HSE06 run on Ca2AsH (P4/nmm) finished: cell volume per atom = 20.0 Å³/atom
r²SCAN run on VB3O7 (P1) finished: cell volume per atom = 12.2 Å³/atom
r2SCAN+rVV10 run on Ag2PbHgCl6 (R-3), no spin finished: cell volume per atom = 26.2 Å³/atom
r²SCAN run on LiMg₂Sb (Fm3̄m, cubic) finished: cell volume per atom = 22.7 Å³/atom
r²SCAN run on sodium antimonite (NaSbO₂) (C2/c, monoclinic) finished: cell volume per atom = 15.5 Å³/atom
r2SCAN+D4 run on GeWO₄ (Cc, monoclinic) finished: cell volume per atom = 12.9 Å³/atom
GGA-PBEsol run on LuCoNi₃P₂ (Pmn2₁, orthorhombic) finished: cell volume per atom = 12.1 Å³/atom
r²SCAN run on ordered Hf₀.₅Zr₀.₅S (P6₃/mmc, hexagonal) finished: cell volume per atom = 17.7 Å³/atom
r²SCAN run on Pd₃Te₂ (R32, rhombohedral) finished: cell volume per atom = 21.5 Å³/atom
r²SCAN run on BaSiB₂O₆ (P1, triclinic) finished: cell volume per atom = 11.0 Å³/atom
r²SCAN run on ZnCH₂F₄ (F4̄3m, cubic) finished: cell volume per atom = 11.3 Å³/atom
r²SCAN run on SrCaAl4 (F-43m) finished: cell volume per atom = 22.4 Å³/atom
r2SCAN+rVV10 run on Cs₃KHBr₅ (P6̄2m, hexagonal) finished: cell volume per atom = 34.4 Å³/atom
HSE06 run on Fr₂NaYF₆ (Fm3̄m, cubic) finished: cell volume per atom = 19.6 Å³/atom
r²SCAN run on Li7TaO4F4 (I4/mmm) finished: cell volume per atom = 8.4 Å³/atom
r²SCAN run on BaMg₂(AsO₄)₂ (R3̄, rhombohedral) finished: cell volume per atom = 13.0 Å³/atom